DFT results

DFT-r2SCAN predicts that SrNb2O11P2 in R-3m has a volume per atom of 13.9 Å³/atom.

r²SCAN with spin–orbit coupling gives FeMnSb in Pnma a magnetocrystalline anisotropy constant of 0.81 MJ/m³, a magnetic anisotropy energy (MAE) of 0.14 meV per magnetic atom, a μ₀H_a of 2.3 T, a hardness parameter κ of 1.15, a theoretical limit of the magnetic energy product (BH)_max of 153 kJ/m³ and a total spin magnetisation (μ₀M_spin) of 0.88 T.

DFT-r2SCAN gives AlZr2ScC in P4/mmm (remark: metallic, and in good metals electrons carry most of the heat) a K/G of 1.36, a speed of sound (longitudinal) of 7.32 km/s, a transverse sound velocity of 4.46 km/s, a mean sound speed of 4.93 km/s, a θ_Debye of 557 K and a minimal lattice thermal conductivity (k_min) of 1.3 W m⁻¹ K⁻¹.

r²SCAN+U gives CeCsCl4 in Cmcm an average Bader charge of Cs of 0.90 e, an average Bader charge of Ce of 2.11 e and an average Bader charge of Cl of -0.75 e.

DFT-r2SCAN gives Ga5Ni2La in Immm an unscreened plasma frequency of 4.98 eV, a Fermi-surface rms average of v_F of 7.12 ×10⁵ m/s, a ρ·λ of 15.0 ×10⁻¹⁶ Ω m², a minimum plasma energy ħω_p of 4.29 eV, a largest principal plasma frequency of 5.37 eV and a resistivity × MFP along the best axis of 12.6 ×10⁻¹⁶ Ω m².

r²SCAN+rVV10 predicts that RbPdPaS3 in Cmcm has a 4p orbital population per Rb atom (occupied states) of 6.0, a centroid of the occupied Rb 4p PDOS (E_VBM = 0) of -11.18 eV, a 4d orbital population per Pd atom (occupied states) of 9.1, a centroid of the occupied Pd 4d PDOS (E_VBM = 0) of -2.49 eV, a 6d orbital population per Pa atom (occupied states) of 2.8 and a 5f orbital population per Pa atom (occupied states) of 1.7.

DFT-r2SCAN predicts that SrCuSbOSe2 in P21/m has a volume per atom of 21.2 Å³/atom.

DFT-r2SCAN predicts that Ta3Ru in Immm has an incompressibility of 238 GPa.

r²SCAN+rVV10 gives Ag2Sr3Br8 in C2/m a density of states effective mass for electrons of 0.47 mₑ, an electron effective density of states (Nc) at 300 K of 8.2e+18 cm^-3, a gap to the next-higher conduction band of 1.52 eV, a hole eff. mass of 2.6 mₑ, a m_h* (DOS) of 3.4 mₑ and a N_V (300 K) of 1.5e+20 cm^-3.

r²SCAN shifted to the HSE06 gap gives Zn2CuF6 in P2_1/c an absorption threshold for vertical transitions at α = 1 μm⁻¹ of 4.75 eV, a computed E_onset − E_g of 0.04 eV, an absorption threshold for vertical transitions at α = 10 μm⁻¹ of 8.18 eV, a direct absorption coefficient at 589 nm of 0.00 per μm and a photovoltaic efficiency limit of a 0.5 μm film from direct optical transitions of 0.0 %.

r²SCAN+rVV10 gives C16H20MnN10O4S2 in P-1 a magnetization of 0.11 T.

DFT-r2SCAN gives RhVAs in Pnma an average spin moment m_s per V site including the moments it induces of 2.1 μB.